Relaxed structures from a DFT study of atomic F adsorbed on Si-terminated MnP-type RhSi(011) (axes b < a < c) precovered with 15.2 Si per nm²

They can include metastable forms and reference structures, such as a clean host or a free molecule. Learned potentials proposed many of the starting structures, and made any amorphous part.

A slab (FRh48Si72), relaxed in rev-vdW-DF2 with the first 48 atoms held:
121
Lattice="13.2151 0 0 -5.5688 11.9845 0 0 0 25" pbc="T T F"
Si 12.645 1.027 6
Si 5.431 1.414 6
Si 7.949 4.023 6
Si 0.735 4.41 6
Si 3.253 7.019 6
Si 9.255 7.406 6
Si -1.443 10.016 6
Si 4.559 10.403 6
Rh 10.353 0.718 6.726
Rh 1.421 2.201 6.726
Rh 5.657 3.714 6.726
Rh 9.94 5.197 6.726
Rh 0.961 6.71 6.726
Rh 5.244 8.194 6.726
Rh -3.735 9.707 6.726
Rh 0.548 11.19 6.726
Rh 3.475 0.243 6.992
Rh 7.711 1.756 6.992
Rh -1.221 3.239 6.992
Rh 3.015 4.752 6.992
Rh 7.298 6.235 6.992
Rh -1.681 7.748 6.992
Rh 2.602 9.231 6.992
Rh 6.838 10.744 6.992
Si 3.701 2.543 7.718
Si 9.702 2.93 7.718
Si -0.995 5.539 7.718
Si 5.006 5.926 7.718
Si 7.524 8.535 7.718
Si 0.31 8.922 7.718
Si 2.828 11.531 7.718
Si -4.386 11.918 7.718
Si 0.161 2.173 8.795
Si 6.162 2.559 8.795
Si 8.68 5.169 8.795
Si 1.466 5.556 8.795
Si 3.984 8.165 8.795
Si -3.23 8.552 8.795
Si -0.712 11.161 8.795
Si 5.289 11.548 8.795
Rh 6.848 0.35 9.521
Rh 11.084 1.863 9.521
Rh 2.152 3.346 9.521
Rh 6.388 4.859 9.521
Rh -2.544 6.343 9.521
Rh 1.692 7.856 9.521
Rh 5.975 9.339 9.521
Rh -3.004 10.852 9.521
Rh 4.227 1.403 9.835
Rh 8.439 2.922 9.807
Rh -0.473 4.398 9.777
Rh 3.758 5.911 9.774
Rh 8.05 7.4 9.796
Rh -0.947 8.915 9.804
Rh 3.364 10.405 9.773
Rh 7.586 11.918 9.783
Si 1.05 10.101 10.444
Si 9.083 0.74 10.476
Si 1.948 1.067 10.521
Si 4.432 3.708 10.499
Si 10.459 4.075 10.479
Si -0.294 6.696 10.52
Si 5.754 7.063 10.499
Si 8.25 9.718 10.459
Si 2.22 6.714 11.547
Si 5.645 0.387 11.631
Si 11.652 0.746 11.573
Si 0.945 3.37 11.575
Si 6.927 3.723 11.632
Si 9.434 6.342 11.599
Si 4.78 9.33 11.607
Si -2.456 9.786 11.647
Rh 2.449 9.028 12.168
Rh -1.354 3.092 12.319
Rh 2.941 4.575 12.322
Rh 7.1 6.051 12.341
Rh 6.786 10.509 12.302
Rh -1.762 7.529 12.39
Rh 8.802 8.507 12.444
Rh 4.104 11.494 12.424
Rh 3.301 0.092 12.54
Rh 7.635 1.542 12.541
Rh 9.184 4.048 12.533
Rh -0.186 10.051 12.538
Rh 0.651 1.104 12.584
Rh 4.943 2.567 12.612
Rh 0.289 5.558 12.594
Rh 4.471 7.114 12.597
Si -2.1 5.333 13.248
Si 10.022 1.775 13.279
Si 2.642 2.36 13.339
Si 5.226 4.879 13.338
Si 0.597 7.855 13.282
Si 6.535 8.256 13.324
Si -4.255 10.821 13.318
Si 1.87 11.144 13.327
Si 2.949 8.216 14.327
Si -0.79 1.906 14.434
Si 6.258 1.366 14.525
Si 1.778 4.5 14.487
Si -0.772 11.395 14.5
Si -0.547 4.199 14.721
Si 3.49 6.026 14.829
Si 7.088 6.116 14.776
Si -2.09 7.634 14.823
Si 6.652 10.38 14.765
Si 4.582 11.395 14.837
Si 8.977 4.76 14.882
Si 9.082 8.687 14.916
Si 2.635 0.341 14.95
Si 8.401 2.482 14.96
Si -0.251 9.12 15.136
Si 4.748 2.968 15.185
Si 2.647 10.253 15.452
Si 10.469 1.497 15.826
Si 2.509 2.571 15.875
Si -2.208 5.488 15.874
Si 6.937 8.223 15.895
Si -4.471 10.786 15.911
Si 5.323 5.089 15.995
F 2.293 10.353 17.036

A slab (FRh48Si72), relaxed in rev-vdW-DF2 with the first 48 atoms held:
121
Lattice="13.2151 0 0 -5.5688 11.9845 0 0 0 25" pbc="T T F"
Si 12.645 1.027 6
Si 5.431 1.414 6
Si 7.949 4.023 6
Si 0.735 4.41 6
Si 3.253 7.019 6
Si 9.255 7.406 6
Si -1.443 10.016 6
Si 4.559 10.403 6
Rh 10.353 0.718 6.726
Rh 1.421 2.201 6.726
Rh 5.657 3.714 6.726
Rh 9.94 5.197 6.726
Rh 0.961 6.71 6.726
Rh 5.244 8.194 6.726
Rh -3.735 9.707 6.726
Rh 0.548 11.19 6.726
Rh 3.475 0.243 6.992
Rh 7.711 1.756 6.992
Rh -1.221 3.239 6.992
Rh 3.015 4.752 6.992
Rh 7.298 6.235 6.992
Rh -1.681 7.748 6.992
Rh 2.602 9.231 6.992
Rh 6.838 10.744 6.992
Si 3.701 2.543 7.718
Si 9.702 2.93 7.718
Si -0.995 5.539 7.718
Si 5.006 5.926 7.718
Si 7.524 8.535 7.718
Si 0.31 8.922 7.718
Si 2.828 11.531 7.718
Si -4.386 11.918 7.718
Si 0.161 2.173 8.795
Si 6.162 2.559 8.795
Si 8.68 5.169 8.795
Si 1.466 5.556 8.795
Si 3.984 8.165 8.795
Si -3.23 8.552 8.795
Si -0.712 11.161 8.795
Si 5.289 11.548 8.795
Rh 6.848 0.35 9.521
Rh 11.084 1.863 9.521
Rh 2.152 3.346 9.521
Rh 6.388 4.859 9.521
Rh -2.544 6.343 9.521
Rh 1.692 7.856 9.521
Rh 5.975 9.339 9.521
Rh -3.004 10.852 9.521
Rh 4.228 1.406 9.839
Rh 8.444 2.921 9.818
Rh -0.476 4.399 9.779
Rh 3.762 5.916 9.777
Rh 8.054 7.408 9.824
Rh -0.946 8.915 9.819
Rh 3.362 10.413 9.777
Rh 7.586 11.917 9.79
Si 1.045 10.103 10.438
Si 9.091 0.731 10.507
Si 1.951 1.068 10.516
Si 4.438 3.71 10.499
Si 10.458 4.084 10.485
Si -0.297 6.697 10.532
Si 5.762 7.061 10.485
Si 8.267 9.716 10.482
Si 2.208 6.718 11.537
Si 5.66 0.415 11.624
Si 11.652 0.776 11.57
Si 0.948 3.389 11.572
Si 6.937 3.756 11.636
Si 9.448 6.382 11.624
Si 4.77 9.374 11.577
Si -2.457 9.794 11.654
Rh 2.45 9.035 12.137
Rh -1.345 3.108 12.336
Rh 2.946 4.582 12.316
Rh 6.787 10.546 12.321
Rh 7.12 6.062 12.387
Rh -1.748 7.549 12.435
Rh 9.201 4.072 12.547
Rh 8.793 8.548 12.535
Rh 4.117 11.53 12.507
Rh 3.324 0.113 12.55
Rh 0.661 1.121 12.575
Rh 7.657 1.575 12.551
Rh 4.958 2.586 12.62
Rh 0.299 5.577 12.616
Rh 4.469 7.117 12.573
Rh -0.174 10.06 12.555
Si 6.469 8.3 13.199
Si 1.856 11.199 13.241
Si 10.041 1.819 13.312
Si 2.651 2.377 13.339
Si 5.227 4.893 13.341
Si -2.084 5.345 13.27
Si 0.624 7.874 13.301
Si -4.222 10.873 13.324
Si 3.042 8.227 14.28
Si -0.751 1.929 14.45
Si 6.276 1.39 14.528
Si 1.805 4.527 14.486
Si -0.728 11.403 14.513
Si -0.509 4.218 14.741
Si 6.733 10.476 14.721
Si 7.131 6.008 14.805
Si 9.048 4.733 14.92
Si 3.513 6.048 14.854
Si -1.95 7.626 14.884
Si 4.661 11.458 14.95
Si 2.713 0.381 14.967
Si 8.421 2.48 15.002
Si -3.925 8.774 14.964
Si 4.757 2.976 15.193
Si -0.126 9.145 15.206
Si 2.681 10.298 15.313
Si 7.131 8.181 15.604
Si 10.514 1.575 15.874
Si 2.524 2.598 15.884
Si -2.15 5.483 15.929
Si -4.398 10.868 15.921
Si 5.326 5.081 16.027
F 6.472 8.322 17.088

A slab (FRh48Si72), relaxed in rev-vdW-DF2 with the first 48 atoms held:
121
Lattice="13.2151 0 0 -5.5688 11.9845 0 0 0 25" pbc="T T F"
Si 12.645 1.027 6
Si 5.431 1.414 6
Si 7.949 4.023 6
Si 0.735 4.41 6
Si 3.253 7.019 6
Si 9.255 7.406 6
Si -1.443 10.016 6
Si 4.559 10.403 6
Rh 10.353 0.718 6.726
Rh 1.421 2.201 6.726
Rh 5.657 3.714 6.726
Rh 9.94 5.197 6.726
Rh 0.961 6.71 6.726
Rh 5.244 8.194 6.726
Rh -3.735 9.707 6.726
Rh 0.548 11.19 6.726
Rh 3.475 0.243 6.992
Rh 7.711 1.756 6.992
Rh -1.221 3.239 6.992
Rh 3.015 4.752 6.992
Rh 7.298 6.235 6.992
Rh -1.681 7.748 6.992
Rh 2.602 9.231 6.992
Rh 6.838 10.744 6.992
Si 3.701 2.543 7.718
Si 9.702 2.93 7.718
Si -0.995 5.539 7.718
Si 5.006 5.926 7.718
Si 7.524 8.535 7.718
Si 0.31 8.922 7.718
Si 2.828 11.531 7.718
Si -4.386 11.918 7.718
Si 0.161 2.173 8.795
Si 6.162 2.559 8.795
Si 8.68 5.169 8.795
Si 1.466 5.556 8.795
Si 3.984 8.165 8.795
Si -3.23 8.552 8.795
Si -0.712 11.161 8.795
Si 5.289 11.548 8.795
Rh 6.848 0.35 9.521
Rh 11.084 1.863 9.521
Rh 2.152 3.346 9.521
Rh 6.388 4.859 9.521
Rh -2.544 6.343 9.521
Rh 1.692 7.856 9.521
Rh 5.975 9.339 9.521
Rh -3.004 10.852 9.521
Rh 4.218 1.4 9.824
Rh 8.435 2.921 9.808
Rh -0.479 4.396 9.775
Rh 3.763 5.927 9.776
Rh 8.063 7.404 9.791
Rh -0.945 8.916 9.807
Rh 3.354 10.396 9.793
Rh 7.581 11.917 9.787
Si 5.791 7.068 10.439
Si 9.089 0.732 10.491
Si 1.944 1.06 10.525
Si 4.437 3.707 10.488
Si 10.451 4.078 10.477
Si -0.289 6.697 10.526
Si 8.245 9.722 10.468
Si 1.06 10.078 10.464
Si 5.614 0.402 11.605
Si 11.633 0.742 11.576
Si 0.917 3.357 11.566
Si 9.428 6.344 11.605
Si 2.207 6.735 11.57
Si 4.773 9.352 11.589
Si -2.469 9.778 11.646
Si 6.894 3.744 11.661
Rh -1.369 3.093 12.316
Rh 2.904 4.548 12.257
Rh 7.086 6.049 12.335
Rh 2.461 9.031 12.307
Rh 6.772 10.512 12.319
Rh 4.474 7.088 12.449
Rh -1.769 7.53 12.395
Rh 3.287 0.086 12.539
Rh 7.626 1.563 12.526
Rh 9.171 4.056 12.529
Rh 8.79 8.508 12.451
Rh -0.203 10.045 12.529
Rh 4.093 11.516 12.476
Rh 0.636 1.105 12.585
Rh 4.924 2.56 12.604
Rh 0.279 5.565 12.611
Si 1.79 11.228 13.199
Si 10.007 1.805 13.291
Si 2.625 2.365 13.332
Si -2.111 5.333 13.259
Si 0.583 7.856 13.313
Si 6.504 8.25 13.302
Si -4.259 10.82 13.329
Si 5.086 4.928 13.363
Si 3.313 7.958 14.313
Si -0.795 1.928 14.444
Si 1.831 4.633 14.413
Si 6.235 1.376 14.516
Si -0.757 11.365 14.511
Si -0.513 4.216 14.717
Si 7.023 6.137 14.769
Si -2.117 7.639 14.829
Si 6.674 10.397 14.773
Si 8.928 4.786 14.869
Si 9.045 8.669 14.931
Si 4.636 11.451 14.899
Si 2.663 0.329 14.957
Si 8.362 2.508 14.955
Si 2.756 10.112 15.055
Si 4.693 2.949 15.177
Si -0.243 9.086 15.172
Si 3.113 6.107 15.732
Si 10.444 1.571 15.848
Si 2.441 2.57 15.833
Si 5.254 5.065 15.916
Si -2.229 5.478 15.851
Si 6.872 8.237 15.89
Si -4.453 10.783 15.913
F 2.424 6.42 17.172
